Computed values

crystal  space group  functional  cell volume per atom [Å^3/atom]
TeSe₄  Cc, monoclinic  r2SCAN+D4  32.9
Zn10Ti19O48  P1  HSE  11.4
Pt₄Ga₂AlGe  Pmn2₁, orthorhombic  OFR2  16.0
Mg₂HfSe₄  P4₁22, tetragonal  r2SCAN+rVV10  24.5